Computed values

- ZrPtGe2 (Pmn21), +3% shear strain between [010] and [100]: DFT-PBE mean distance to the nearest neighbour 2.586 Å, shortest distance from Ge to its first shell of neighbours 2.532 Å, longest distance from Ge to its first shell of neighbours 3.270 Å